Calculated properties

r2SCAN+rVV10 run on β-PbF2(111), top Pb atom (originally bonded to 7 F) carrying 1 OCH3 (the surface has 1 F fewer), 1.35 nm² cell finished: QTAIM charge of the Pb atom = 1.51 e, total Bader charge on the ligands = -0.71 e, outward movement of the Pb atom = 0.06 Å, length of the shortest bond between Pb and a surface atom = 2.25 Å, residual coordination number of the Pb atom to the surface = 4
r²SCAN run on Aurivillius-phase SrBi2Ta2O9 (space group Cmc21), Pb on Bi's site (remark: this charge state isn't settled) finished: lead Bader net charge at a total defect charge of +1 = 2.09 e